1. bare Ru(0001), reaction [C3H4F3S]* + HfCl4 → Cl* + [C3H4F3S]HfCl3 at a full inhibitor layer of CF3C2H4SH (bound by CF3C2H4SH → C3H4SF3* + ½ H2; 5.7 per nm²), less one molecule per cell,, 1.57 nm² cell: rev-vdW-DF2//r2SCAN+rVV10 (remark: not checked against measurements; from a constrained structure, not a true saddle; the products lie above the transition state; the reference layer relaxed to a lower form; the top may be a constrained point on the way into the layer) ΔE‡ relative to the separated reactants 0.54 eV
2. bare W(110) surface, reaction C5H14NSi* + H2 → SiMe3(NMe2) + H* at a full inhibitor layer of (dimethylamino)trimethylsilane (bound by SiMe3(NMe2) → SiC5H14N* + ½ H2; 2.0 per nm²), in-plane cell area 1.48 nm², pressure of the gas 10 Pa: transition-state theory on optB88-vdW//r2SCAN+rVV10 (remark: r2SCAN+rVV10 missed its lab check on layers' densities and losses; the saddle may be that of another motion) Arrhenius parameter E<sub>a</sub> for the rate constant from the adsorbed state at 250 °C 0.27 eV, log10(k/s⁻¹) from the adsorbed state at 250 °C 7.5, log10 of the back-reaction rate constant in s⁻¹ at 250 °C 6.7, log10 of the reaction probability at 250 °C -4.3
3. methylated amorphous SiO<sub>2</sub> as a model for SiOCH, with 2.8 Si–CH<sub>3</sub> nm⁻² and 1.4 OH nm⁻², reaction O-H* + Ir(MeCp)(chd) → O-Ir(MeCp)(chd·H)* (Ir(MeCp)(chd) = (1,3-cyclohexadiene)(methylcyclopentadienyl)iridium), surface cell area 1.45 nm²: ωB97M-V//r2SCAN+rVV10 (remark: not checked against measurements; one patch of a glass that a learned potential made; the slab may have a lower form) reaction energy with the products still adsorbed, referenced to the separated reactants -0.57 eV
4. bare Cu(111) surface, reaction Si2Cl6 → Si2Cl5* + Cl* at a full inhibitor layer of aniline (bound by aniline → C6H6N* + ½ H2; 5.4 per nm²), surface cell area 1.48 nm²: rev-vdW-DF2//r2SCAN+rVV10 (remark: not checked against measurements; a surface atom is drawn up, over an unknown barrier; from a constrained structure, not a true saddle; its electronic state is in doubt) ΔE‡ relative to the separated reactants 3.60 eV, activation energy from the adsorbed state 3.93 eV, ΔE<sub>TS</sub> = E<sub>TS</sub>(with inhibitor) − E<sub>TS</sub>(without inhibitor), best site on each surface 3.34 eV
5. bare TiN(100), reaction Co(CO)3(NO) → Co(CO)3* + NO* at a full inhibitor layer of aniline (bound by aniline → C6H6N* + ½ H2; 4.5 per nm²), 1.78 nm² cell: rev-vdW-DF2//r2SCAN+rVV10 (remark: not checked against measurements) reaction energy with the products still adsorbed, referenced to the separated reactants 2.16 eV
6. amorphous MoO3 with 4.1 OH per nm² (a model of molybdenum's native oxide), reaction Ru(EtCp)2 → C14H17Ru* + H* (by C-H scission; Ru(EtCp)2 = bis(ethylcyclopentadienyl)ruthenium) at a full inhibitor layer of pyridine (bound by pyridine → C5H4N* + H*; 2.0 per nm²), 1.46 nm² cell: rev-vdW-DF2//r2SCAN+rVV10 (remark: not checked against measurements; a higher saddle may lie on the way; a structure isn't fully relaxed; from a constrained structure, not a true saddle; its electronic state is in doubt; one patch of a glass that a learned potential made) ΔE‡ relative to the separated reactants 2.66 eV, activation energy from the adsorbed state 3.63 eV, ΔE<sub>TS</sub> = E<sub>TS</sub>(with inhibitor) − E<sub>TS</sub>(without inhibitor), best site on each surface 2.40 eV
7. amorphous HfO<sub>2</sub> surface with an OH density of 6.7 nm⁻², reaction O-H* + Hf(MeCp)2Me(OMe) → O-Hf(MeCp)2Me* + MeOH (Hf(MeCp)2Me(OMe) = methoxo(methyl)bis(methylcyclopentadienyl)hafnium) at a full inhibitor layer of ethanol (bound by EtOH + OH* → C2H5O* + H2O; 5.9 per nm²), in-plane cell area 1.19 nm², pressure of the gas 10 Pa: transition-state theory on optB88-vdW//r2SCAN+rVV10 (remark: not checked against measurements; a surface atom is drawn up, over an unknown barrier; an unconfirmed saddle; one patch of a glass that a learned potential made; with estimated vibrations) Arrhenius parameter E<sub>a</sub> for the rate constant from the adsorbed state at 250 °C 2.84 eV, log10(k/s⁻¹) from the adsorbed state at 250 °C -16.5, log10 of the back-reaction rate constant in s⁻¹ at 250 °C 4.3, log10 of the reaction probability at 250 °C -25.4
8. OH-terminated a-WO<sub>3</sub> (4.1 OH/nm²) as a model for tungsten native oxide, MoCl5 adsorbed on a full inhibitor layer of trimethoxy(propyl)silane (bound by Si(nPr)(OMe)3 + H* → SiC5H13O2* + CH4O; 2.0 per nm²), surface cell area 1.46 nm²: transition-state theory on r2SCAN+rVV10 (remark: not checked against measurements; one patch of a glass that a learned potential made; with estimated vibrations) log10 of the first-order rate constant for molecular desorption in s⁻¹ at 250 °C 12.6
9. amorphous InGaZnO<sub>4</sub> surface with an OH density of 6.9 nm⁻², reaction [C6H6N]* + Ru(tmm)(CO)3 → [C6H6N]Ru(tmm)(CO)2* + CO (Ru(tmm)(CO)3 = tricarbonyl(trimethylenemethane)ruthenium) at a full inhibitor layer of aniline (bound by aniline + OH* → C6H6N* + H2O; 4.3 per nm²), in-plane cell area 1.16 nm², pressure of the gas 10 Pa: transition-state theory on optB88-vdW//r2SCAN+rVV10 (remark: not checked against measurements; from a constrained structure, not a true saddle; one patch of a glass that a learned potential made; the slab has a lower form; with estimated vibrations) log10(k/s⁻¹) from the adsorbed state at 250 °C -24.4
10. amorphous Al<sub>2</sub>O<sub>3</sub> surface with an OH density of 7.2 nm⁻², reaction O-H* + MoO2(acac)2 → O-MoO2(acac)* + Hacac (MoO2(acac)2 = bis(acetylacetonato)dioxomolybdenum) at a full inhibitor layer of aniline (bound by aniline + OH* → C6H6N* + H2O; 4.5 per nm²), less one molecule per cell,, surface cell area 1.11 nm²: r2SCAN+rVV10 (remark: one patch of a glass that a learned potential made; the slab has a lower form) smaller reactive H-O separation at the transition state 1.14 Å, longer forming-or-breaking H-O distance at the TS 1.31 Å, shortest reacting Mo–O distance at the TS (of 3) 1.94 Å, longest of the 3 reacting Mo–O distances at the transition state 2.92 Å
11. a-Si<sub>3</sub>N<sub>4</sub> with 4.3 NH<sub>2</sub>/nm² and 4.3 NH/nm², reaction [C6H12BO2]* + Ru(tmm)(CO)3 → [C6H12BO2]Ru(tmm)(CO)2* + CO (Ru(tmm)(CO)3 = tricarbonyl(trimethylenemethane)ruthenium) at a full inhibitor layer of pinacolborane (bound by HBpin + H* → BC6H12O2* + H2; 1.7 per nm²), less one molecule per cell,, surface cell area 1.16 nm²: r2SCAN+rVV10 (remark: one patch of a glass that a learned potential made; the slab has a lower form) Ru–O distance between the reacting atoms in the transition state 2.78 Å, Ru–C distance between the reacting atoms in the transition state 2.82 Å